When rhombohedral Fe2Ir3 (R-3m, #166) is calculated with GGA-PBEsol, the density of states N(E) averaged over approximately EF ± 0.2 eV is 1.097 states/eV per atom, the electron spin polarization in an energy window around EF is 7.13 % and the maximum spin magnetic moment on a single atom is 2.337 Bohr magnetons.
When the (11-20) surface of CdIn4Sb4S (R3m) (4.5 Å film) is calculated with HSEsol, the calculated band gap is 1.75 eV.
We ran r²SCAN on Mn substituting for Cd in Cu2CdSnTe4 (I-42m) (1 in 4) and found that its energy of substitution is -0.04 eV.
We ran GGA-PBEsol on orthorhombic SnSi2Ge3 (Cmc2_1, #36) and found that its formation energy is 0.07 eV atom⁻¹.
We ran HSE12s on a (11-20) slab of trigonal ordered In0.5Al1.5NAs (P3m1, #156) (5.5-Å-thick slab) and found that its calculated direct gap Eg,dir is 1.429 eV.
When CaRuB (P4/nmm) is calculated with SCAN, the density of states N(E) averaged over approximately EF ± 0.4 eV is 0.534 states/eV per atom.
When monoclinic Ta2Se3 (P2_1/m, #11) is calculated with GGA-PBEsol, the formation energy is -0.79 eV atom⁻¹.
When Sn substituting for As in Ti2As (Pnma) (1 in 8) is calculated with r2SCAN-L, the energy of substitution is 2.22 eV.
When a (100) slab of tetragonal Cs2MoOCl5 (I4mm, #107) (10.7-Å-thick slab) is calculated with r²SCAN, the ionization potential is 5.87 eV.
When Hf substituting for La in LaPtGe3 (I4mm) (1 in 5) is calculated with r²SCAN, the energy of substitution is 3.59 eV.
When a (11-20) slab of hexagonal BaLaAu4 (P6/mmm, #191) (4.8-Å-thick slab) is calculated with r2SCAN+SOC (remark: doubtful), the density of states N(E) averaged over approximately EF ± 0.2 eV is 0.472 states/eV per atom.
We ran WC on the (001) surface of SC16 GaAs (Pa-3) (6.9 Å film) and found that its calculated direct gap Eg,dir is 1.675 eV. When bulk GaAs (F-43m) is measured, the band gap is 1.43 eV (bulk).